Within ωB97X-D3(BJ), the RC of RuCl2(CO)2 + N2O -> RuOCl2(CO)2 + N2 (gas-phase oxygen transfer) (spin multiplicity 1) is found to have a N-O distance (bond that the reaction breaks) of 1.20 Å, a N-O Mayer bond order (bond that the reaction breaks) of 1.42, a Ru-O distance (bond that the reaction forms) of 2.28 Å and a Ru-O Mayer bond order (bond that the reaction forms) of 0.20.
Within ωB97X-D3(BJ), the barrier-top structure of the gas-phase oxygen transfer RuH2(PF3)3 + N2O → RuH2(O)(PF3)3 + N2 (triplet PES, step 2/2) is found to have a N-O distance (bond that the reaction breaks) of 1.47 Å, a N-O Mayer bond order (bond that the reaction breaks) of 0.82, a Ru-O distance (bond that the reaction forms) of 2.02 Å and a Ru-O Mayer bond order (bond that the reaction forms) of 0.71.